Calculated properties

BAs grown in a hydrogen ambient (10^−1 bar, 800 °C, anion share 0) with Be at a doping level of 10^19.36 cm⁻³ and given a post-growth anneal at 700 °C | HSE (25% exact exchange, 33% in cubic BN) | acceptor binding energy: 0.0488 eV
KNaMg2H6 (space group Fm-3m) | r2SCAN | computed bandgap energy: 3.45 eV
Al8Cu4Gd (space group I4/mmm) | r2SCAN | formation energy per atom: -0.34 eV per atom
RbAuTe (space group P63/mmc) | PBE | crystallographic density D_x: 6.44 g cm⁻³ | cohesive energy per atom: 2.76 eV per atom | total DOS at the Fermi energy: 0.03 per eV per atom